Simulation summary

Compound & Space group & System & Theory & Remark & Result \\
\hline
EuRu2P2 & I4/mmm & neutral B interstitial, 25-atom cell & HSE06 & - & DOS within ~0.4 eV of E$_F$ 0.280 states/eV per atom; spin polarization near the Fermi level 16.69 %; total spin moment m$_s$ of the cell 34.85 μB; highest spin magnetic moment among all atomic sites 6.914 μB \\
trigonal NiCu$_3$Al$_2$ & No. 156 & - & r²SCAN+rVV10 & - & DOS within ~0.4 eV of E$_F$ 0.495 states/eV per atom \\
trigonal PdAuAgIn$_2$ & No. 156 & - & HSE06 & - & DOS within ~0.4 eV of E$_F$ 0.341 states/eV per atom \\
Ag5Al & Pmmn & neutral Ag vacancy (site 1 of 3), 24-atom cell & PBEsol & - & DOS within ~0.4 eV of E$_F$ 0.309 states/eV per atom \\
orthorhombic MnSn$_4$ & No. 69 & - & optPBE-vdW & - & DOS within ~0.4 eV of E$_F$ 0.591 states/eV per atom; highest spin magnetic moment among all atomic sites 2.441 μB \\
rhombohedral Hf$_3$Zr$_2$CN$_4$ & No. 160 & - & HSE06 & - & DOS within ~0.4 eV of E$_F$ 0.240 states/eV per atom \\
Mn4N3 & I4/mmm & Sn substituting for Mn (5-fold site), 1 in 20 & optB86b-vdW & - & DOS within ~0.4 eV of E$_F$ 0.538 states/eV per atom; spin polarization near the Fermi level 34.19 %; total spin moment m$_s$ of the cell 0.851 μB; highest spin magnetic moment among all atomic sites 3.300 μB \\
Ba2YPd3Sb4 & C222 & Pt substituting for Pd (4-fold site), 1 in 9 & HSE06 & - & DOS within ~0.4 eV of E$_F$ 0.310 states/eV per atom \\
monoclinic Sc$_2$Co$_7$NiAl$_2$ & No. 6 & well-separated dopants & optPBE-vdW & - & DOS within ~0.4 eV of E$_F$ 1.179 states/eV per atom; spin polarization near the Fermi level -40.84 %; total spin moment m$_s$ of the cell 12.24 μB; highest spin magnetic moment among all atomic sites 1.026 μB \\
Ti4Rh3 & R-3 & neutral Ti-on-Rh antisite, 28-atom cell & HISS & - & DOS within ~0.4 eV of E$_F$ 0.626 states/eV per atom \\
trigonal ZrTa$_2$Pt$_2$Se$_{10}$ & No. 164 & neutral Se vacancy (V$_{\mathrm{Se}}$) (site 5 of 5), 45-atom supercell & r2SCAN & - & DOS within ~0.4 eV of E$_F$ 0.323 states/eV per atom \\
A15 Cr$_3$Ge & - & Pd incorporated on the Ge sublattice (Pd$_{\mathrm{Ge}}$), with 12.5% palladium & HSE06 & - & DOS within ~0.4 eV of E$_F$ 0.524 states/eV per atom \\
trigonal TiNb$_3$Co$_8$ & No. 156 & Sn incorporated on the Nb sublattice (Sn$_{\mathrm{Nb}}$) (next to 12 Co and 4 Nb), site fraction 1/9 & PBEsol & - & DOS within ~0.4 eV of E$_F$ 1.398 states/eV per atom; spin polarization near the Fermi level -7.69 %; total spin moment m$_s$ of the cell 8.808 μB; highest spin magnetic moment among all atomic sites 0.559 μB \\
tetragonal CaIn$_2$Ga$_2$ & No. 139 & - & r2SCAN & - & DOS within ~0.4 eV of E$_F$ 0.265 states/eV per atom \\
monoclinic NaHfZr$_2$O$_6$ & No. 8 & - & r2SCAN & - & DOS within ~0.4 eV of E$_F$ 0.311 states/eV per atom \\
tetragonal AuZn$_4$Ga & No. 123 & Ge incorporated on the Ga sublattice (Ge$_{\mathrm{Ga}}$), site fraction 1/4 & r²SCAN-L & - & DOS within ~0.4 eV of E$_F$ 0.248 states/eV per atom \\
tetragonal TiTa$_3$Mo$_4$ & No. 123 & - & optB88-vdW & - & DOS within ~0.4 eV of E$_F$ 0.991 states/eV per atom \\
hexagonal BaPd$_6$Si$_4$ & No. 187 & neutral Si interstitial (Si$_{\mathrm{i}}$), 33-atom supercell & PBEsol & - & DOS within ~0.4 eV of E$_F$ 0.402 states/eV per atom \\
triclinic Ga$_6$Al$_2$N$_5$As$_3$ & No. 1 & - & HSE12s & - & DOS within ~0.4 eV of E$_F$ 0.026 states/eV per atom \\
rhombohedral SrMo$_{15}$ & No. 166 & well-separated dopants & r2SCAN & - & DOS within ~0.4 eV of E$_F$ 0.622 states/eV per atom \\
tetragonal CrMn$_2$Si & No. 123 & neutral Cr-on-Mn antisite defect (Cr$_{\mathrm{Mn}}$), 32-atom supercell & TPSS & - & DOS within ~0.4 eV of E$_F$ 0.742 states/eV per atom \\
tetragonal CaZrFe$_4$Si$_4$ & No. 123 & neutral Zr vacancy (V$_{\mathrm{Zr}}$), 40-atom supercell & PBEsol & doubtful & DOS within ~0.4 eV of E$_F$ 0.951 states/eV per atom; total spin moment m$_s$ of the cell 6.161 μB \\
Magnéli phase Ti$_6$O$_{11}$ & - & F incorporated on the O sublattice (F$_{\mathrm{O}}$) (site 1 of 11), site fraction 1/22 & r²SCAN+D3(BJ)-ATM & - & DOS within ~0.4 eV of E$_F$ 0.417 states/eV per atom; spin polarization near the Fermi level 63.88 %; total spin moment m$_s$ of the cell 5 μB; highest spin magnetic moment among all atomic sites 0.484 μB \\
L12 TiAl3 & Pm-3m & Ni substituting for Al, 1 in 24 & HSE06 & - & DOS within ~0.4 eV of E$_F$ 0.370 states/eV per atom \\
V2Mo2Al3 & R-3m & neutral Mo-on-Al antisite (14-fold site), 28-atom cell & TM & - & DOS within ~0.4 eV of E$_F$ 0.676 states/eV per atom \\
monoclinic Nb$_5$W & No. 12 & - & HSE06 & - & DOS within ~0.4 eV of E$_F$ 0.999 states/eV per atom \\
rhombohedral SrIrRh$_2$Ga$_4$ & No. 166 & Na incorporated on the Sr sublattice (Na$_{\mathrm{Sr}}$), site fraction 1/4 & r2SCAN & - & DOS within ~0.4 eV of E$_F$ 0.348 states/eV per atom \\
trigonal Ca$_2$Au$_3$Zn$_6$ & No. 157 & neutral Zn-on-Au antisite defect (Zn$_{\mathrm{Au}}$), 33-atom supercell & optB88-vdW & - & DOS within ~0.4 eV of E$_F$ 0.410 states/eV per atom \\
orthorhombic Sr$_5$Au$_2$Ag & No. 69 & - & SOGGA11 & - & DOS within ~0.4 eV of E$_F$ 0.707 states/eV per atom \\
triclinic Ge$_2$SbSe$_3$ & No. 2 & Al incorporated on the Ge sublattice (Al$_{\mathrm{Ge}}$) (3-fold site), site fraction 1/12 & HSEsol & - & DOS within ~0.4 eV of E$_F$ 0.174 states/eV per atom \\
Sc4BiS2 & P21/m & - & LDA & - & DOS within ~0.4 eV of E$_F$ 0.626 states/eV per atom \\
tetragonal La$_2$Pd$_5$Si$_2$ & No. 123 & neutral Pd-on-La antisite defect (Pd$_{\mathrm{La}}$) (12-fold site), 36-atom supercell & PBEsol & - & DOS within ~0.4 eV of E$_F$ 0.547 states/eV per atom \\